{"compound": "In7 Te1", "space_group": "Fm3̄m", "system": "+1.5% uniaxial strain along [110]", "method": "vdW-DF3-opt1", "remark": "doubtful: the k-mesh, or the interpolation on it, may be too coarse", "atomic volume [Å^3/atom]": 27.4}